First-principles data

Within rev-vdW-DF2, Ti(OiPr)4 adsorbed on bare Ti(0001) (coverage 0.64 per nm², intact) (remark: partly dissociated, with a bond stretched by over 18%; at best metastable, as a reacted form is lower in r2SCAN+rVV10) is found to have a shortest bond from adsorbate Ti to surface Ti of 2.40 Å.